DFT results

Crystal; Symmetry; Functional; Result
Na₃NpTi₂S₆; C2/m; DFT-r2SCAN; "neptunium 6d density of states at the Fermi energy per eV per neptunium atom 0.19; neptunium 5f density of states at the Fermi energy per eV per neptunium atom 0.39; titanium 3d density of states at the Fermi energy per eV per titanium atom 2.02; sulfur 3p density of states at the Fermi energy per eV per sulfur atom 0.095"
Sr3In2Sn3; Cmcm; DFT-r2SCAN; "strontium 4d density of states at the Fermi energy per eV per strontium atom 0.24; indium 5s density of states at the Fermi energy per eV per indium atom 0.050; indium 5p density of states at the Fermi energy per eV per indium atom 0.16; tin 5s density of states at the Fermi energy per eV per tin atom 0.032; tin 5p density of states at the Fermi energy per eV per tin atom 0.24"
Ba₃Zn₉In₂; Immm; DFT-r2SCAN; "barium 5d density of states at the Fermi energy per eV per barium atom 0.91; zinc 3d density of states at the Fermi energy per eV per zinc atom 0.007; indium 5s density of states at the Fermi energy per eV per indium atom 0.048; indium 5p density of states at the Fermi energy per eV per indium atom 0.39"
MgPd₂Al₂; P3̄m1; DFT-r2SCAN; "palladium 4d density of states at the Fermi energy per eV per palladium atom 0.15; aluminum 3p density of states at the Fermi energy per eV per aluminum atom 0.49"